Q: What does MS2 give for GaAl3As3Sb (space group P3m1, trigonal) (-1.2% biaxial strain in the (0001) plane)?
A: The strain energy is 3.606 meV atom⁻¹ and the average in-plane normal stress (+ tensile, − compressive) is -1.964 GPa.